{"compound": "Ca₃VN₃", "space_group": "Cmcm", "method": "GW (G₀W₀@r²SCAN)", "calculated energy band gap [eV]": 1.67}
{"compound": "CaAg(SeO₄)₂", "space_group": "C2/m", "method": "r²SCAN shifted to the HSE06 gap", "calculated energy difference ΔE (absorption onset minus band gap) [eV]": 0.08, "direct absorption onset at α = 10 μm⁻¹ [eV]": 2.25, "direct optical absorption coefficient α at λ = 589 nm [per μm]": 0.00, "theoretical maximum power conversion efficiency of a 0.5 μm thick solar cell from direct absorption [%]": 17.3}
{"compound": "ScIrSi₃", "space_group": "I4mm", "method": "r²SCAN", "zz component of the Sc electric-field-gradient tensor in its principal axis system [×10²¹ V/m²]": 1.34, "electric field gradient asymmetry η at the scandium nucleus": 0.00, "magnitude of the Sc quadrupole coupling constant [MHz]": 7.14, "highest nuclear quadrupole resonance frequency of scandium [MHz]": 1.53}
{"compound": "La₄CuGa₃", "space_group": "P4/mmm", "method": "r²SCAN", "stiffness matrix element C11 [GPa]": 81.6, "stiffness matrix element C12 [GPa]": 35.1, "stiffness matrix element C13 [GPa]": 46.1, "stiffness matrix element C33 [GPa]": 80.0, "stiffness matrix element C44 [GPa]": 30.7, "stiffness matrix element C66 [GPa]": 40.3}
{"compound": "C₈H₁₈N₂O₁₂Se₂V₂", "space_group": "P1̄", "method": "r²SCAN+U+rVV10", "stiffness matrix element C11 [GPa]": 50.1, "stiffness matrix element C12 [GPa]": 12.6, "stiffness matrix element C13 [GPa]": 16.3, "stiffness matrix element C22 [GPa]": 42.2, "stiffness matrix element C23 [GPa]": 15.1, "stiffness matrix element C33 [GPa]": 61.9}
{"compound": "Sc₂Pt₂GaGe₃", "space_group": "Cm", "method": "r²SCAN", "Im ε_inter at ħω = 3 eV": 16, "Im ε_inter at ħω = 5 eV": 10}
{"compound": "SrV₂O(PO₄)₂", "space_group": "Pnma", "method": "r²SCAN+U", "me*[010] [m_e]": 39}
{"compound": "BaHg₂O₂Cl₂", "space_group": "P4/mbm", "method": "r²SCAN", "mean Bader effective charge QB of Ba [e]": 1.65, "mean Bader effective charge QB of Hg [e]": 0.93, "mean Bader effective charge QB of O [e]": -1.04, "mean Bader effective charge QB of Cl [e]": -0.72}